Formula	Symmetry	Functional	Volume per atom [Å³ per atom]
tetragonal BGe2P	No. 122	MACE-MPA-0 (machine-learned potential)	16.8
tetragonal CaTiPt2Ga	No. 119	OFR2	18.8
orthorhombic Au2SiTe3	No. 36	MACE-MPA-0+D3(BJ) (machine-learned potential)	28.3
Ta4ZrRh	P4/mmm	PET-OMat-S (machine-learned potential)	18.2